{"compound": "AlN(10-10) with adsorbed NH2 (one per top Al) and H (one per top N)", "system": "reaction N-H* + N-Ga(NH2)2* → (N)2Ga(NH2)* + NH3 (condensation; following N-H* + GaMe3 → N-GaMe2* + CH4 and then N-GaMe2* + NH3 → N-GaMe(NH2)* + CH4 and then N-GaMe(NH2)* + NH3 → N-Ga(NH2)2* + CH4; the grafted Ga is bonded to one N and one NH2 of the surface), 0.93 nm² cell", "method": "HSE06-D3(BJ)//r2SCAN+rVV10", "remark": "not checked against measurements", "barrier height [eV]": 0.86, "barrier for the back reaction of the adsorbed products [eV]": 0.42, "energetic span δE, max(Ej − Ei) with state j after state i, desorption included [eV]": 1.96}
{"compound": "Mo(111)/wz-Al0.86B0.14N(0001)/Mo(111) heterostructure under short-circuit conditions", "system": "8 cation planes thick, ordered alloy with zigzag chains of the rarer cation, bcc Mo strained to fit the film, abrupt single-domain model", "method": "LDA on r2SCAN+rVV10 geometries", "remark": "not checked against measurements", "electric field across the film thickness (negative when opposing the polarisation) [MV/cm]": -4.2}
{"compound": "ordered Hf0.5Zr0.5O2", "space_group": "Pc", "system": "Y-on-Zr substitution adjacent to a Ga-on-Hf substitution (Y_Zr–Ga_Hf), polar orthorhombic phase, Hf and Zr in alternate (001) planes, charge -1, spin 1/2, about C1 symmetry, nucleus: Zr with 7 O at 2.00 to 2.30 Å, 3.15 Å from the atom with the most spin", "method": "DD-PBE0 on HSE06 geometries", "remark": "this charge is never the stable one; the isotropic part is numerically unsure by about 3 MHz; the isotropic part lacks core polarization", "isotropic ⁹¹Zr HFCC [MHz]": 2.02}
{"compound": "ZrB2 (zirconium diboride)", "space_group": "P6/mmm", "system": "Sb solute, rich limits set by the pure elements or spontaneous vacancies, ignoring other compounds", "method": "r²SCAN", "remark": "not checked against measurements; may not be converged with the cell's size; this route is in doubt", "Q_int (equilibrium, Zr-rich, from the most stable site) [eV]": 10.09, "Q_int (equilibrium, B-rich, from the most stable site) [eV]": 11.43}
{"compound": "wurtzite GaN with Ca on 16.7% of the cation sites and Si on 16.7% of the cation sites", "system": "(0001) film at 0% biaxial strain, one quasi-random Ga32Ca8Si8N48 cell, single domain", "method": "r2SCAN+rVV10", "remark": "this method missed its lab check", "clamped-film piezoelectric coefficient d33,f along the film normal [pm/V]": 2.56}
{"compound": "H/Si(001)-(2×1) (fully covered apart from the reacting sites)", "system": "band of the Ge-Si stretch of SiH3 bonded to Ge (mixed with the motion of the slab's own bonds; one mode per cell) at the reacting site after the step SiH3CH3(g) → SiH3* + CH3* (at the two atoms of one dimer (bare Si and bare Ge)), 2.4 nm² cell", "method": "GGA-PBEsol", "remark": "not checked against measurements; the product may have lower forms; less sure, as it couples to atoms that were held; rough, from few k-points", "integrated IR absorption intensity per cell, summed over both in-plane polarisations [km/mol]": 0.5}
{"compound": "vapor-phase ligand metathesis of HfH3I with AlH3 giving HfH4 and AlH2I", "method": "collision-limit rate theory on ωB97M-V//ωB97X-D3(BJ)", "remark": "not checked against measurements; no saddle was found, and the real rate may be far lower; the pair may be trapped as a complex", "upper limit to log₁₀ k at 100 °C (high-pressure limit, k in cm³ molecule⁻¹ s⁻¹)": -16.7, "upper limit to log₁₀ k at 200 °C (high-pressure limit, k in cm³ molecule⁻¹ s⁻¹)": -15.2, "upper limit to log₁₀ k at 300 °C (high-pressure limit, k in cm³ molecule⁻¹ s⁻¹)": -14.2, "upper limit to log₁₀ k at 400 °C (high-pressure limit, k in cm³ molecule⁻¹ s⁻¹)": -13.5}
{"compound": "ZnInGaO4 (indium gallium zinc oxide)", "space_group": "R3m", "system": "Be-on-Ga substitution (Be_Ga), ordered model, charge +1, no free-carrier scattering, 1e20 defects/cm³", "method": "PBEsol (partly with r2SCAN force constants) + T-matrix and Boltzmann transport", "remark": "the same calculation in r2SCAN missed its lab check on dopants that give free carriers; the defect's scattering is probably a little low; the real, disordered material conducts heat much less well", "⟨τph-def⁻¹⟩ at 0.5 THz (IFC perturbation only) [ns⁻¹]": 0.029, "⟨τph-def⁻¹⟩ at 1 THz (IFC perturbation only) [ns⁻¹]": 0.50, "⟨τph-def⁻¹⟩ at 1.5 THz (IFC perturbation only) [ns⁻¹]": 4.0, "⟨τph-def⁻¹⟩ at 2 THz (IFC perturbation only) [ns⁻¹]": 73, "⟨τph-def⁻¹⟩ at 3 THz (IFC perturbation only) [ns⁻¹]": 93, "⟨τph-def⁻¹⟩ at 4 THz (IFC perturbation only) [ns⁻¹]": 69}